zinc-blende GaAs in F-43m, O on As's site next to a vacancy of Ga, charge -2, atom: As with 3 Ga at 2.41 to 2.42 Å, 2.2 Å from the defect | PBEsol ΔSCF on r2SCAN geometries (remark: such values missed their lab check; one k-point can split like atoms by about 0.3 eV) | As 3d core-level binding energy shift from the defect-free crystal: -1.06 eV